Calculated properties

| Formula | Symmetry | Case | Theory | Remark | Result |
|---|---|---|---|---|---|
| AlPSnS | #156 | - | HSE06+D3 | without LO-TO splitting | highest zone-center phonon 401 cm⁻¹ |
| IrCuPt$_4$ | #97 | in the IrCuAl$_4$ lattice | DFT (r2SCAN) | - | density of states within about 0.2 eV of the Fermi level 1.081 states/eV per atom; Drude plasma energy (mean over directions) 3.572 eV; Drude plasma energy (in the basal plane) 2.954 eV; Drude plasma energy (along c) 4.564 eV; resistivity times mean free path, ρλ (mean over directions) 12.32 10⁻¹⁶ Ω m²; resistivity times mean free path, ρλ (in the basal plane) 17.45 10⁻¹⁶ Ω m² |
| LaPdZnGa$_2$ | #119 | - | hybrid DFT (HSE06) | - | formation energy -0.75 eV per atom |
| SiGe5 | P-4m2 | - | HISS | - | calculated band gap 1.11 eV |
| BaCoRhGe$_2$ | #119 | - | TPSS | - | density of states within about 0.2 eV of the Fermi level 0.331 states/eV per atom |
| Zn$_2$Ga$_2$O$_5$ | #160 | - | PBEsol+U | - | volume 11.0 Å³ per atom |
| CoRhAg$_2$Te$_8$ | #12 | - | DFT (PBEsol) | - | volume 24.6 Å³ per atom |
| K$_2$ScInCl$_6$ | #148 | - | r2SCAN+rVV10 | - | volume 29.7 Å³ per atom |
| In5Ga2P5As2 | R3m | at 3 GPa | SevenNet-0 (machine-learned potential) | without LO-TO splitting | highest zone-center phonon 364 cm⁻¹ |
| Ag$_3$AsSe$_4$ | #215 | - | DFT (r2SCAN) | - | lattice constant a 5.935 Å; density 5.675 g/cm³; mean distance to the nearest neighbour 2.485 Å |
| Rb$_2$PtO$_2$ | #71 | - | DFT (PBEsol) | - | static dielectric constant 9.8 |
| CsBe4P3 | P4/mmm | +2% uniaxial strain along [100], other dimensions held | DFT (r2SCAN) | - | energy relative to the unstrained cell 3.205 meV/atom; uniaxial stress, positive in tension 2.936 GPa |
| NbRu$_4$Al$_3$ | #47 | - | SevenNet-0 (machine-learned potential) | - | bulk modulus 204 GPa |
| Cd$_3$Be$_2$SeTe$_4$ | #119 | - | PET-OMat-S+D3(BJ) (machine-learned potential) | - | bulk modulus 49 GPa |
| Mg$_3$CdB$_8$ | #191 | - | hybrid DFT (HSE06) | - | calculated band gap 0.00 eV |
| LaCeTiAlO$_6$ | #146 | - | HISS | - | magnetic moment 0.20 μB per atom |